Calculated properties

Q: What does r²SCAN+rVV10 give for triclinic C11H18O4 (P-1)?
A: The mean electron effective mass is 8.60 electron masses.

Q: What does r²SCAN+rVV10 give for tetragonal Pm1 Rb1 Te4 (P4/nbm)?
A: The mean electron effective mass is 0.54 electron masses.

Q: What does r²SCAN+rVV10 give for trigonal Ba1 Bi1 Cl6 Li1 (P312)?
A: The mean electron effective mass is 1.00 electron masses.

Task: estimate the DFT (r2SCAN) result for NaAg(BF4)2 (R-3).
Answer: mean electron effective mass 0.83 electron masses

Task: estimate the DFT (r2SCAN) result for orthorhombic Ca1 Cs1 In1 O3 (Cmcm).
Answer: mean electron effective mass 0.41 electron masses

Q: What does DFT (r2SCAN) give for TlAsS2O8 (R-3)?
A: The mean electron effective mass is 2.80 electron masses.

Q: What does DFT (r2SCAN) give for orthorhombic AgGaS2 (silver gallium disulfide) (Pmn2_1)?
A: The mean electron effective mass is 0.15 electron masses.

Q: What does r²SCAN+rVV10 give for monoclinic Ag2 Ba2 S2 Se1 (C2/m)?
A: The mean electron effective mass is 0.36 electron masses.

Q: What does DFT (r2SCAN) give for gamma-cupric molybdate?
A: The mean electron effective mass is 5.40 electron masses.

Task: estimate the DFT (r2SCAN) result for AgCuIn2Sn2S8 (Imm2).
Answer: mean electron effective mass 0.21 electron masses

Task: estimate the DFT (r2SCAN) result for SnRuTe (P21/c).
Answer: mean electron effective mass 0.82 electron masses

Task: estimate the DFT (r2SCAN) result for monoclinic Cu1 Np1 O6 Sr2 (C2/m).
Answer: mean electron effective mass 5.40 electron masses

Q: What does r²SCAN+rVV10 give for triclinic C14H12CaN2O10 (P-1)?
A: The mean electron effective mass is 16.00 electron masses.

Q: What does DFT (r2SCAN) give for Rb2K2IrO4 (C2/m)?
A: The mean electron effective mass is 9.20 electron masses.

Task: estimate the DFT (r2SCAN) result for CsRbCdH4 (Cmcm).
Answer: mean electron effective mass 0.59 electron masses

Task: estimate the r²SCAN+rVV10 result for tetragonal Cl4 I2 K2 Te1 (I4/m).
Answer: mean electron effective mass 0.76 electron masses